Simulation summary

r2SCAN+rVV10 gives Cs6PoCl4 in Cmcm a shortest Cs–Cl distance of 3.38 angstrom and a shortest Cs–Po distance of 3.78 angstrom.
r²SCAN gives Ni3Pd2In8 in Cmmm a shortest Ni–In distance of 2.68 angstrom and a shortest Pd–In distance of 2.73 angstrom.
r²SCAN gives InTa3O9 in Pnma a shortest Ta–O distance of 1.90 angstrom and a shortest In–O distance of 2.23 angstrom.
r²SCAN predicts that Ru2IrGa3 in P4/mmm has a shortest Ru–Ga distance of 2.57 angstrom and a shortest Ir–Ga distance of 2.63 angstrom.